La2ScAlO6 in R-3, -0.8% biaxial strain in the (0001) plane by DFT-PBE → strain normal to the (0001) plane 0.543 %
trigonal AlIn7P3Sb5 in P3m1, +2.4% biaxial strain in the (0001) plane by DFT-PBEsol → strain normal to the (0001) plane -1.319 %
rhombohedral Sc4Te2Se in R-3m, -2% biaxial strain in the (0001) plane by DFT-PBEsol → strain normal to the (0001) plane 1.863 %
trigonal ordered MgSe0.25Te0.75 in P3m1, +0.5% biaxial strain in the (0001) plane by DFT-PBE → strain normal to the (0001) plane -0.429 %
trigonal Al2GaAs3 in P3m1, +0.5% biaxial strain in the (0001) plane by DFT-r2SCAN → strain normal to the (0001) plane -0.229 %
rhombohedral Pt2SnSb2Te6 in R3m, -2% biaxial strain in the (0001) plane by rev-vdW-DF2 → strain normal to the (0001) plane 2.909 %
PbGe4Se3Te2 in R3m, +1.2% biaxial strain in the (0001) plane by DFT-r2SCAN → strain normal to the (0001) plane -1.466 %
SrMgSe2 in R-3m, +0.75% biaxial strain in the (0001) plane by DFT-PBEsol → strain normal to the (0001) plane -0.568 %
hexagonal WS2 in P63/mmc, +1.6% biaxial strain in the (0001) plane by PBE+D3(BJ) → strain normal to the (0001) plane -0.507 %
rhombohedral Pt5Ti5Ge3Si2 in R3m, +2.4% biaxial strain in the (0001) plane by DFT-PBEsol → strain normal to the (0001) plane -1.751 %
SnGe2 in P-6m2, +1% biaxial strain in the (0001) plane by DFT-PBE → strain normal to the (0001) plane -0.367 %
trigonal Si6GeC5 in P31m, +2% biaxial strain in the (0001) plane by DFT-PBE → strain normal to the (0001) plane -0.399 %
trigonal WSiC2 in P3m1, -0.5% biaxial strain in the (0001) plane by DFT-PBEsol → strain normal to the (0001) plane 0.285 %
In3AlO6 in R3, +0.8% biaxial strain in the (0001) plane by DFT (LDA) → strain normal to the (0001) plane -0.762 %
rhombohedral ZnCd5S6 in R3, -1% biaxial strain in the (0001) plane by DFT-PBEsol → strain normal to the (0001) plane 0.895 %
delafossite CuTaN2 in R-3m, -2.4% biaxial strain in the (0001) plane by DFT-r2SCAN → strain normal to the (0001) plane 1.210 %
trigonal VZrHfN3 in P3m1, -1.6% biaxial strain in the (0001) plane by DFT-r2SCAN (remark: doubtful) → strain normal to the (0001) plane 1.469 %
hexagonal Al5Co2 in P63/mmc, -1.5% biaxial strain in the (0001) plane by DFT-r2SCAN → strain normal to the (0001) plane 0.762 %
Na2CoNiO4 in P-3m1, -0.8% biaxial strain in the (0001) plane by DFT-PBEsol → strain normal to the (0001) plane 0.528 %
hexagonal HfSiC2 in P63mc, +1.5% biaxial strain in the (0001) plane by DFT-PBE → strain normal to the (0001) plane -0.781 %
geikielite (TiMgO3) in R-3, +2% biaxial strain in the (0001) plane by DFT-PBE → strain normal to the (0001) plane -1.212 %
trigonal TiS2 in P-3m1, +0.5% biaxial strain in the (0001) plane by PBE+D3(BJ) → strain normal to the (0001) plane -0.199 %
trigonal ZrHfSSe3 in P3m1, +1.5% biaxial strain in the (0001) plane by PBE+D3(BJ) → strain normal to the (0001) plane -0.620 %
trigonal ordered Cd0.5Zn0.5Te in P3m1, +1% biaxial strain in the (0001) plane by DFT-r2SCAN → strain normal to the (0001) plane -0.600 %